Computed values

* ZB GaAs, gold substitutional on gallium (Au_Ga), charge +1, spin 3/2, about C3v symmetry, nucleus: As with 3 Ga at 2.46 to 2.47 Å and 1 Au at 2.53 Å, 2.53 Å from the atom with the most spin: DD-PBE0 on HSE06 geometries (remark: the ground state is unsure; rough, as it's sensitive to the k-mesh) quadrupole coupling constant e²qQ/h of ⁷⁵As 76.2 MHz